Simulation summary

| formula | space group | system | method | frequency of the lowest-lying optic mode at the Brillouin-zone centre (r²SCAN, imaginary taken as negative) [1/cm] | r2SCAN wavenumber of the highest optical mode at Γ excluding the non-analytical term [1/cm] | ω_min at cell-doubling q-points (r2SCAN, negative if imaginary) [1/cm] | r2SCAN imaginary soft-mode frequency (most negative value, 0 if none) [1/cm] | max. phonon freq. (r2SCAN) [1/cm] | ⟨ωph⟩ (r2SCAN) [1/cm] |
|---|---|---|---|---|---|---|---|---|---|
| Sc9Mo11Ge4Si12 | Pm | element: Ge | r²SCAN, harmonic | 81 | 427 | 49 | 0 | 431 | 249 |